Computed values

Ti₃SnC₂ MAX phase (101̄0) (P6₃/mmc) by r²SCAN => surface energy per unit area 1.86 J/m²
Na₂Ga₂GeS₆ (130) (Fdd2) by r²SCAN (remark: perhaps lowered by a distortion) => surface energy per unit area 0.57 J/m²
orthorhombic WF₆ (201) by r²SCAN+rVV10 => surface energy per unit area 0.14 J/m²
Na₂CuP (100) (Cmcm) by r²SCAN+rVV10 => surface energy per unit area 0.54 J/m²
ThNiAl (P-62m), (11-20) surface, no spin by r²SCAN => surface energy per unit area 1.53 J/m²
ThCr2Si2C (P4/mmm), (113) surface by GGA-PBEsol => surface energy per unit area 2.17 J/m²
CaZrTi₂O₇ (111) (P1̄) by r²SCAN+rVV10 => surface energy per unit area 0.96 J/m²
LaSiBO₅ stillwellite (101̄0) (P3₁) by r²SCAN => surface energy per unit area 1.09 J/m²
CaBeTe2 (I-42d), (102) surface by r²SCAN => surface energy per unit area 0.27 J/m²
Sr₄Fe₄O₁₁ (310) (Cmmm) by r²SCAN (remark: may be polar) => surface energy per unit area 1.19 J/m²
In₅SnSb₃Te (232) (P1) by r²SCAN+rVV10 => surface energy per unit area 0.54 J/m²
Nd5AsS5 (C2/m), (010) surface by r²SCAN => surface energy per unit area 0.56 J/m²